{"formula": "unsupported (001) nanosheet comprising 2 cationic layers of t-HfO2 (P42/nmc)", "case": "reference cell for hkl: 3.6 × 3.6 × 5.2 Å, adsorbate loading per face: 2 H2O per 25 Å²", "xc": "one-shot HSE06 on r2SCAN+rVV10 orbitals and geometries", "remark": "the same calculation in r2SCAN+rVV10 missed its lab check; it may have no barrier to the lower form; only metastable", "surface energy (mean of both faces, relative to the crystal and free H2O at 0 K) [J/m²]": 0.1}
{"formula": "free-standing (010) slab of polar orthorhombic (Pca21) Hf0.5Zr0.5O2 with 5 cation layers", "case": "polarization along the c axis, alternating Hf/Zr layers, bare surfaces", "xc": "r2SCAN+rVV10", "remark": "not checked against measurements; it may have no barrier to the lower form; only metastable", "surface energy (mean of both faces) [J/m²]": 2.2, "energy relative to the bulk monoclinic (P21/c) phase [meV per cation]": 782.7, "energy above the lowest structure found for this film [meV per cation]": 142, "magnitude of the difference between its faces' vacuum levels [eV]": 0.17}